First-principles data

- foordite SnNb$_2$O$_6$, point defect $\mathrm{Sn_{Nb}}$: r²SCAN with HSE06 band edges (remark: further charges may be stable) (0/−1) thermodynamic transition level above the valence band edge 0.41 eV, (0/−1) thermodynamic transition level below the conduction band edge 2.10 eV